Computed values

* clean Si(001)-2×1, with one As atom just under the site, reaction GeH4(g) → GeH3* + H* (dissociative adsorption) at the two atoms of one dimer (bare Si and bare Si), 2.36 nm² cell: r²SCAN+rVV10 R(Ge-Si) in the transition-state geometry, new bond 2.94 angstrom, R(H-Si) in the transition-state geometry, new bond 1.59 angstrom, transition-state interatomic distance of the Ge–H bond broken in the reaction 1.85 angstrom, lower bound on the imaginary frequency of the transition state 242 cm⁻¹
* otherwise H-passivated Si(001)-2×1 surface, reaction Ge2H6(g) → GeH3* + GeH3* (dissociative adsorption; GeH3 goes to the Si atom and GeH3 to the P atom) at the two atoms of one dimer (bare Si and bare P), 2.36 nm² surface cell: r²SCAN+rVV10 R(Ge-Si) in the transition-state geometry, new bond 2.56 angstrom, R(Ge-P) in the transition-state geometry, new bond 3.71 angstrom, d(Ge–Ge) at the TS (bond cleaved) 2.57 angstrom, lower bound on the imaginary frequency of the transition state 73 cm⁻¹
* Cl-covered Si(111), reaction GeCl2(g) + Cl* → GeCl3* (insertion in a surface bond) at a surface Si atom, 1.15 nm² cell: r²SCAN+rVV10 saddle-point distance R(Ge···Si) of the bond formed in the reaction 2.72 angstrom, saddle-point distance R(Ge···Cl) of the bond formed in the reaction 2.36 angstrom, saddle-point distance R(Si···Cl) of the bond broken in the reaction 2.48 angstrom
* clean Si0.25Ge0.75(001)-2×1, reaction GeH4(g) → GeH3* + H* (dissociative adsorption) at the two atoms of one dimer (bare Si and bare Si), 2.51 nm² cell: r²SCAN+rVV10 (remark: one random arrangement of the alloy) R(Ge-Si) in the transition-state geometry, new bond 2.96 angstrom, R(H-Si) in the transition-state geometry, new bond 1.61 angstrom, transition-state interatomic distance of the Ge–H bond broken in the reaction 1.80 angstrom, lower bound on the imaginary frequency of the transition state 223 cm⁻¹